Computed values

Ti2Co3NiAl10 (Amm2) (+0.8% [010] uniaxial strain) was studied in r2SCAN+rVV10, where its electronic DOS in a window of about ±0.4 eV centered on the Fermi energy equals 0.424 states/eV per atom.